DFT results

When substitutional Zn at a site 0.7 Å below the Mo(111) surface is calculated with r2SCAN+rVV10 on rescaled rev-vdW-DF2 geometries (remark: the same calculation in rev-vdW-DF2 missed its lab check on pure metals), the Zn-for-Mo substitution energy vs. solid zinc and molybdenum is -0.14 eV and the impurity segregation energy, E(this site) − E(same site type 5.2 Å deep) is -1.10 eV.

We ran RPBE on rescaled rev-vdW-DF2 geometries on Pt-substituted C54-TiSi2(111) (Si-terminated, one Si → Pt, site depth 3.1 Å) (indices refer to a cell with a < b < c) (remark: the same calculation in rev-vdW-DF2 missed its lab check on pure metals; the clean surface is partly reconstructed) and found that its Pt-for-Si substitution energy vs. solid platinum and silicon is -0.03 eV and its impurity segregation energy, E(this site) − E(same site type 4.4 Å deep) is -0.25 eV.